Calculated properties

At the r2SCAN+D3(BJ)-ATM level, TiTaPtAl3 (Amm2) shows a density of states N(E) averaged over approximately EF ± 0.2 eV of 0.417 states/eV per atom. According to PET-OMat-S (machine-learned potential), Hg2Cd2Se3Te (P-4m2) has a lowest zone-center optical phonon frequency (negative if imaginary) of 18.39 cm⁻¹. At the r2SCAN meta-GGA level, triclinic Sc3CuO6 (P-1, triclinic) ((010) biaxial strain, ε = +1.5%) (remark: without LO-TO splitting) shows a highest phonon wavenumber at q = 0 (without LO–TO splitting) of 674 cm⁻¹. At the rev-vdW-DF2 level, rhombohedral BN (uniaxial [11-20] strain of -1.5%) shows a strain-induced change in total energy of 5.457 meV/atom and an axial stress under uniaxial loading (tensile positive) of -13.09 GPa. At the PET-OMAD-S (machine-learned potential) level, tetragonal VPdNi2Ge2 (P4mm, tetragonal) (10 GPa) shows an average volume per atom of 12.5 Å³/atom. At the HSE06 hybrid DFT level, hexagonal SrAg4Hg (P-6m2, hexagonal) shows an average volume per atom of 23.0 Å³/atom. According to optB88-vdW, tetragonal Nb4Ni4SiGe3 (I4mm, tetragonal) has a density of states N(E) averaged over approximately EF ± 0.4 eV of 0.723 states/eV per atom. According to r2SCAN meta-GGA, rhombohedral ordered Sn0.25Ge0.75 (R3m, rhombohedral) has an average volume per atom of 25.9 Å³/atom.